In1 Mg2 Ni2 in C2/c, monoclinic was studied in r²SCAN, where its wavelength at the reflectance minimum equals 480 nm and its R at the reflectance dip equals 54 %. Ca3 Mg1 O8 Si2 in P2_1/c, monoclinic was studied in HSE06, where its calculated band gap Eg equals 6.81 eV.